First-principles data

InYAg2Te4 (space group I-4) (m/n superlattice, m = 1, n = 1) was studied in PET-OMat-S (machine-learned potential), where its bulk modulus K equals 34 GPa.
BaPBr (space group Cc) was studied in DFT-PBEsol, where its mean separation ⟨d⟩ between phosphorus and its 2 closest neighbors equals 2.700 Å.
Within DFT-PBEsol, InGaO3 (space group Cm) is found to have a mean separation ⟨d⟩ between indium and its 4 closest neighbors of 2.090 Å.
Within PBE+D3(BJ), MoTiSe2S2 (space group P-6m2) (m/n superlattice, m = 2, n = 2) is found to have a density ρ of 5.330 g cm⁻³, an average nearest-neighbour interatomic distance of 2.474 Å, a unit cell dimension a of 3.273 Å, a lattice constant c of 12.29 Å, a mean separation ⟨d⟩ between sulfur and its 3 closest neighbors of 2.428 Å and a mean separation ⟨d⟩ between selenium and its 3 closest neighbors of 2.521 Å.
Ga2V4PN (space group P-3m1) (m/n superlattice, m = 1, n = 1) was studied in DFT-PBE, where its DOS within ~0.4 eV of EF equals 0.826 states/eV per atom.
WSiGe (space group Cmmm) (m/n superlattice, m = 1, n = 1) was studied in DFT (LDA), where its mean separation ⟨d⟩ between germanium and its 10 closest neighbors equals 2.650 Å.
Within PET-OMat-S (machine-learned potential), Ga2InAlSb4 (space group Pm) (m/n superlattice, m = 3, n = 3) is found to have a formation energy per atom of -0.1 eV atom⁻¹.
A two-dimensional crystal of VPO3 (two monolayers stacked with a 180° twist, oxygen above oxygen) was studied in PBE+D3(BJ) (remark: doubtful: the cells may be in different spin or electronic states, so their differences needn't come from the stated change), where its electron affinity equals 4.2 eV.
Within DFT-PBE, WSiC2 (space group P6_3mc) is found to have a formation energy per atom of 0.3 eV atom⁻¹.
Within HSE03, a two-dimensional crystal of AsSbSe2Te (parallel bilayer, Se-on-Se stacking) is found to have a calculated VBM–CBM gap of 0.8 eV.
Ni2MnFe (space group P-6m2) (1 + 1 superlattice) was studied in SevenNet-l3i5 (machine-learned potential), where its arithmetic mean of the Voigt and Reuss shear moduli equals 85.64 GPa, its aggregate Young's modulus Y (VRH) equals 222.2 GPa, its C11 equals 294.3 GPa, its C12 equals 103.5 GPa, its C13 equals 95.07 GPa and its C33 equals 511.9 GPa.
GaAlSb2 (space group Cm) was studied in DFT-PBE, where its electron band mass equals 0.13 mₑ.
LaPd2Ge2 (space group I4/mmm) was studied in LAK, where its DOS within ~0.4 eV of EF equals 0.510 states/eV per atom.
Within DFT-PBE, ε-TiH2 (space group I4/mmm) is found to have a DOS within ~0.4 eV of EF of 0.392 states/eV per atom.
Within WC, Ba2Sb (space group I4/mmm) is found to have a DOS within ~0.4 eV of EF of 0.688 states/eV per atom.
Ni2PdMn (space group I-4m2) was studied in MACE-MPA-0 (machine-learned potential) (remark: not the ground state), where its C44 equals 92.20 GPa and its maximum phonon frequency at Γ (simulation cell) equals 221.7 cm-1.
Within DFT-r2SCAN, ScNb (space group P-6m2) (1 + 1 superlattice) is found to have a DOS within ~0.4 eV of EF of 1.082 states/eV per atom.
B4AsPSb2 (space group R3m) (m/n superlattice, m = 1, n = 1) was studied in PET-OMAD-S (machine-learned potential), where its bulk modulus K equals 121 GPa.
A sheet of SnBiSbS4 (two layers, turned 180°, S over S) was studied in rev-vdW-DF2, where its unit cell dimension a equals 3.992 Å, its average nearest-neighbour interatomic distance equals 2.783 Å, its separation of the outermost nuclei along the surface normal equals 23.65 Å and its distance between the centres of the two layers equals 13.62 Å.
Experimentally, Pt (Fm-3m) has a = 3.92 Å (cubic) and a density of 21450 kg/m³, or 21.45 g/cm³ (cubic, 293 K). Within DFT-PBEsol, face-centered cubic Pt is found to have a unit cell dimension a of 3.917 Å, a density ρ of 21.57 g cm⁻³, an average nearest-neighbour interatomic distance of 2.769 Å and a mean separation ⟨d⟩ between platinum and its 12 closest neighbors of 2.769 Å.
NaLiTe2 (space group P3m1) was studied in DFT-r2SCAN, where its volume per atom equals 29 Å³/atom.
Within WC, BAlSb2 (space group P3m1) is found to have a DOS within ~0.4 eV of EF of 0.132 states/eV per atom.
Pb2CSi (space group R3m) was studied in DFT-r2SCAN (remark: doubtful: it includes the strain energy of another functional's geometry), where its formation energy per atom equals 1.1 eV atom⁻¹.
Pt2LaGeSi (space group P4/nmm) was studied in optB88-vdW (remark: doubtful: it includes the strain energy of another functional's geometry), where its formation energy per atom equals -1.0 eV atom⁻¹.
A two-dimensional crystal of BiSbTe3 (two monolayers stacked with a 180° twist, tellurium above tellurium) was studied in PBE+D3(BJ) (remark: doubtful), where its ionization potential (IP) equals 4.9 eV.
ReScCaSrO6 (space group F-43m) (m/n superlattice, m = 1, n = 1) was studied in DFT-PBEsol, where its density ρ equals 6.059 g cm⁻³, its average nearest-neighbour interatomic distance equals 2.112 Å, its unit cell dimension a equals 7.930 Å, its mean separation ⟨d⟩ between strontium and its 12 closest neighbors equals 2.804 Å and its mean separation ⟨d⟩ between calcium and its 12 closest neighbors equals 2.804 Å.
Within PET-OMAD-S (machine-learned potential), In2Al2As2BiSb (space group Pmm2) (m/n superlattice, m = 1, n = 1) is found to have a volume per atom of 29 Å³/atom.
Within DFT-PBE, CrVS4 (space group I-4) (m/n superlattice, m = 1, n = 1) is found to have a largest local magnetic moment (spin contribution) of 2.218 Bohr magnetons.
Ga4N2PAs (space group Pm) was studied in revPBE+D3(BJ), where its DOS within ~0.4 eV of EF equals 0.102 states/eV per atom.
Measurements on AlP (F-43m) find a Vickers hardness of 9.4 GPa (zincblende) and a Debye temperature of 687 K (300 K). zinc blende AlP (space group F-43m) was studied in DFT-PBE, where its calculated Vickers hardness (empirical relation) equals 7.115 GPa, its speed of sound (longitudinal, polycrystalline) equals 7.944 km s⁻¹, its polycrystalline transverse sound velocity equals 4.520 km s⁻¹ and its θD from elastic constants equals 543.4 K.
Within PET-MAD-S 1.6 (machine-learned potential), VWTaTiC2 (space group Pm) (m/n superlattice, m = 1, n = 1) is found to have an arithmetic mean of the Voigt and Reuss shear moduli of 106.2 GPa, an aggregate Young's modulus Y (VRH) of 277.1 GPa, a maximum phonon frequency at Γ (simulation cell) of 744.6 cm-1, a Poisson's ratio from the Hill-averaged bulk and shear moduli of 0.305, a speed of sound (longitudinal, polycrystalline) of 5.903 km s⁻¹ and a polycrystalline transverse sound velocity of 3.128 km s⁻¹.
A two-dimensional crystal of WSeTe was studied in SCAN (remark: doubtful), where its electron affinity equals 4.0 eV.